{"formula": "HfF4 (100)", "case": "reaction Hf* + 4 F* + 4 CF3COOH(g) → Hf vacancy + Hf(CF3COO)4(g) + 4 HF(g) at a top Hf atom (originally bonded to 6 F), 1.52 nm² supercell", "xc": "ωB97M-V//r2SCAN+rVV10", "remark": "r2SCAN+rVV10 missed its lab check on which materials etch", "overall reaction energy, normalised to the number of atoms removed [eV]": 4.21}